First-principles data

Crystal	System	Theory	Remark	Result
reaction MoO(PhEt)* → Mo(PhEt)* + O* on Mo(110)	PhEt: ethylbenzene	rev-vdW-DF2	this method missed its lab check; the saddle has no imaginary mode on a rigid slab	activation barrier from the adsorbed reactant 0.79 eV
elementary step HCOOH* + * → HCOO* + H* on Ru(10-15)	-	r2SCAN+rVV10//rev-vdW-DF2	the same calculation in rev-vdW-DF2 missed its lab check	activation barrier from the adsorbed reactant 0.60 eV; energy of the transition state relative to the gas-phase reactant -1.00 eV